Calculated properties

| Compound | System | Method | Remark | Result |
|---|---|---|---|---|
| gas-phase reaction TaO(NH2)3 → TaO(NH2)2 + NH2 | - | a collision-limit estimate on CCSD(T)//PBE0-D3(BJ) | not checked against measurements; a structure keeps a stray imaginary mode | log10 of an upper bound on the high-pressure rate constant in s⁻¹ at 200 °C -28.5; log10 of an upper bound on the high-pressure rate constant in s⁻¹ at 300 °C -20.4; log10 of an upper bound on the high-pressure rate constant in s⁻¹ at 400 °C -14.8 |
| gas-phase reaction Zr(NMe2)(OMe)3 → Zr(NMe2)(OMe)2 + OMe | - | a collision-limit estimate on ωB97M(2)//PBE0-D3(BJ) | not checked against measurements | log10 of an upper bound on the high-pressure rate constant in s⁻¹ at 200 °C -32.7; log10 of an upper bound on the high-pressure rate constant in s⁻¹ at 300 °C -23.7; log10 of an upper bound on the high-pressure rate constant in s⁻¹ at 400 °C -17.3 |
| gas-phase reaction ZrF2Cl2 → ZrF2Cl + Cl | - | a collision-limit estimate on CCSD(T)//PBE0-D3(BJ) | not checked against measurements | log10 of an upper bound on the high-pressure rate constant in s⁻¹ at 200 °C -36.1; log10 of an upper bound on the high-pressure rate constant in s⁻¹ at 300 °C -26.9; log10 of an upper bound on the high-pressure rate constant in s⁻¹ at 400 °C -20.4 |
| gas-phase reaction Zr(NMe2)3(NEtMe) → Zr(NMe2)3 + NEtMe | - | a collision-limit estimate on ωB97M(2)//PBE0-D3(BJ) | not checked against measurements | log10 of an upper bound on the high-pressure rate constant in s⁻¹ at 200 °C -21.5; log10 of an upper bound on the high-pressure rate constant in s⁻¹ at 300 °C -14.3; log10 of an upper bound on the high-pressure rate constant in s⁻¹ at 400 °C -9.2 |
| gas-phase reaction AlHCl2 → AlHCl + Cl | - | a collision-limit estimate on ωB97M-V//PBE0-D3(BJ) | not checked against measurements | log10 of an upper bound on the high-pressure rate constant in s⁻¹ at 200 °C -38.2; log10 of an upper bound on the high-pressure rate constant in s⁻¹ at 300 °C -28.6; log10 of an upper bound on the high-pressure rate constant in s⁻¹ at 400 °C -21.9 |
| gas-phase reaction SnHCl3 → SnCl3 + H | - | a collision-limit estimate on CCSD(T)//PBE0-D3(BJ) | not checked against measurements | log10 of an upper bound on the high-pressure rate constant in s⁻¹ at 200 °C -15.9; log10 of an upper bound on the high-pressure rate constant in s⁻¹ at 300 °C -10.3; log10 of an upper bound on the high-pressure rate constant in s⁻¹ at 400 °C -6.2 |
| gas-phase reaction GaCl(OiPr)2 → Ga(OiPr)2 + Cl | - | a collision-limit estimate on ωB97M-V//PBE0-D3(BJ) | not checked against measurements | log10 of an upper bound on the high-pressure rate constant in s⁻¹ at 200 °C -30.1; log10 of an upper bound on the high-pressure rate constant in s⁻¹ at 300 °C -21.9; log10 of an upper bound on the high-pressure rate constant in s⁻¹ at 400 °C -16.2 |
| the gas-phase reaction MgCp(iBu) → MgCp + iBu | - | a collision-limit estimate on CCSD(T)//PBE0-D3(BJ) | not checked against measurements | log10 of an upper bound on the high-pressure rate constant in s⁻¹ at 200 °C -9.4; log10 of an upper bound on the high-pressure rate constant in s⁻¹ at 300 °C -4.4; log10 of an upper bound on the high-pressure rate constant in s⁻¹ at 400 °C -0.9 |
| gas-phase reaction Ta(NEt)(NEt2)3 → Ta(NEt)(NEt2)2 + NEt2 | - | a collision-limit estimate on r2SCAN-D4//PBE0-D3(BJ) | not checked against measurements | log10 of an upper bound on the high-pressure rate constant in s⁻¹ at 200 °C -17.9; log10 of an upper bound on the high-pressure rate constant in s⁻¹ at 300 °C -11.1; log10 of an upper bound on the high-pressure rate constant in s⁻¹ at 400 °C -6.4 |
| the gas-phase reaction TiCpH3 → TiCpH2 + H | - | a collision-limit estimate on CCSD(T)//PBE0-D3(BJ) | not checked against measurements | log10 of an upper bound on the high-pressure rate constant in s⁻¹ at 200 °C -9.1; log10 of an upper bound on the high-pressure rate constant in s⁻¹ at 300 °C -4.4; log10 of an upper bound on the high-pressure rate constant in s⁻¹ at 400 °C -1.0 |
| the gas-phase reaction Ag(hfac)(C2Me2) → Ag(hfac) + butyne | C2Me2: 2-butyne, butyne: 2-butyne, hfac: hexafluoroacetylacetonato | a collision-limit estimate on PBE0-D3(BJ) | not checked against measurements | log10 of an upper bound on the high-pressure rate constant in s⁻¹ at 200 °C 5.2; log10 of an upper bound on the high-pressure rate constant in s⁻¹ at 300 °C 7.5; log10 of an upper bound on the high-pressure rate constant in s⁻¹ at 400 °C 9.1 |
| gas-phase reaction Lu(NEtMe)3 → Lu(NEtMe)2 + NEtMe | - | a collision-limit estimate on PBE0-D3(BJ) | not checked against measurements | log10 of an upper bound on the high-pressure rate constant in s⁻¹ at 200 °C -15.6; log10 of an upper bound on the high-pressure rate constant in s⁻¹ at 300 °C -9.2; log10 of an upper bound on the high-pressure rate constant in s⁻¹ at 400 °C -4.7 |
| the gas-phase reaction Ca(OEt)2 → Ca(OEt) + OEt | - | a collision-limit estimate on CCSD(T)//PBE0-D3(BJ) | not checked against measurements | log10 of an upper bound on the high-pressure rate constant in s⁻¹ at 200 °C -26.7; log10 of an upper bound on the high-pressure rate constant in s⁻¹ at 300 °C -18.8; log10 of an upper bound on the high-pressure rate constant in s⁻¹ at 400 °C -13.3 |
| gas-phase reaction MoCl5(OSiMe3) → MoCl5 + OSiMe3 | - | a collision-limit estimate on r2SCAN-D4//PBE0-D3(BJ) | not checked against measurements | log10 of an upper bound on the high-pressure rate constant in s⁻¹ at 200 °C -9.8; log10 of an upper bound on the high-pressure rate constant in s⁻¹ at 300 °C -4.7; log10 of an upper bound on the high-pressure rate constant in s⁻¹ at 400 °C -1.0 |
| gas-phase reaction RuO → Ru + O | - | a collision-limit estimate on r2SCAN-D4//PBE0-D3(BJ) | not checked against measurements; spin-orbit coupling is treated only roughly | log10 of an upper bound on the high-pressure rate constant in s⁻¹ at 200 °C -39.9; log10 of an upper bound on the high-pressure rate constant in s⁻¹ at 300 °C -30.2; log10 of an upper bound on the high-pressure rate constant in s⁻¹ at 400 °C -23.3 |
| the gas-phase reaction In(NH2)2(NMe2) → In(NH2)(NMe2) + NH2 | - | a collision-limit estimate on PBE0-D3(BJ) | not checked against measurements | log10 of an upper bound on the high-pressure rate constant in s⁻¹ at 200 °C -12.7; log10 of an upper bound on the high-pressure rate constant in s⁻¹ at 300 °C -7.2; log10 of an upper bound on the high-pressure rate constant in s⁻¹ at 400 °C -3.4 |
| gas-phase reaction Ir(EtCp)(C2H4)2 → Ir(C2H4)2 + EtCp | - | a collision-limit estimate on r2SCAN-D4//PBE0-D3(BJ) | not checked against measurements | log10 of an upper bound on the high-pressure rate constant in s⁻¹ at 200 °C -16.2; log10 of an upper bound on the high-pressure rate constant in s⁻¹ at 300 °C -9.8; log10 of an upper bound on the high-pressure rate constant in s⁻¹ at 400 °C -5.3 |
| gas-phase reaction Mo(OtBu)4 → Mo(OtBu)3 + OtBu | - | a collision-limit estimate on ωB97M(2)//PBE0-D3(BJ) | not checked against measurements; a ground state's spin is unsure | log10 of an upper bound on the high-pressure rate constant in s⁻¹ at 200 °C -17.6; log10 of an upper bound on the high-pressure rate constant in s⁻¹ at 300 °C -10.9; log10 of an upper bound on the high-pressure rate constant in s⁻¹ at 400 °C -6.2 |
| gas-phase reaction Cr(CO)5(PMe3) → Cr(CO)5 + PMe3 | - | a collision-limit estimate on CCSD(T)//PBE0-D3(BJ) | not checked against measurements; the program warned about an electronic state | log10 of an upper bound on the high-pressure rate constant in s⁻¹ at 200 °C -5.4; log10 of an upper bound on the high-pressure rate constant in s⁻¹ at 300 °C -1.3; log10 of an upper bound on the high-pressure rate constant in s⁻¹ at 400 °C 1.6 |
| the gas-phase reaction RhCl(PF3)2 → Rh(PF3)2 + Cl | - | a collision-limit estimate on CCSD(T)//PBE0-D3(BJ) | not checked against measurements | log10 of an upper bound on the high-pressure rate constant in s⁻¹ at 200 °C -23.0; log10 of an upper bound on the high-pressure rate constant in s⁻¹ at 300 °C -16.0; log10 of an upper bound on the high-pressure rate constant in s⁻¹ at 400 °C -11.0 |
| gas-phase reaction NbCl5(PH3) → NbCl5 + PH3 | - | a collision-limit estimate on CCSD(T)//PBE0-D3(BJ) | not checked against measurements; at the collision or kT/h limit | log10 of an upper bound on the high-pressure rate constant in s⁻¹ at 400 °C 13.1 |
| the gas-phase reaction TiCl3(NH2) → TiCl2(NH2) + Cl | - | a collision-limit estimate on ωB97M-V//PBE0-D3(BJ) | not checked against measurements | log10 of an upper bound on the high-pressure rate constant in s⁻¹ at 200 °C -24.1; log10 of an upper bound on the high-pressure rate constant in s⁻¹ at 300 °C -17.1; log10 of an upper bound on the high-pressure rate constant in s⁻¹ at 400 °C -12.1 |
| the gas-phase reaction InH2(SiH3) → InH2 + SiH3 | - | a collision-limit estimate on ωB97M(2)//PBE0-D3(BJ) | not checked against measurements | log10 of an upper bound on the high-pressure rate constant in s⁻¹ at 200 °C -12.8; log10 of an upper bound on the high-pressure rate constant in s⁻¹ at 300 °C -7.8; log10 of an upper bound on the high-pressure rate constant in s⁻¹ at 400 °C -4.2 |
| gas-phase reaction Zr(SiH3)(OMe)3 → Zr(OMe)3 + SiH3 | - | a collision-limit estimate on r2SCAN-D4//PBE0-D3(BJ) | not checked against measurements | log10 of an upper bound on the high-pressure rate constant in s⁻¹ at 200 °C -8.1; log10 of an upper bound on the high-pressure rate constant in s⁻¹ at 300 °C -3.5; log10 of an upper bound on the high-pressure rate constant in s⁻¹ at 400 °C -0.2 |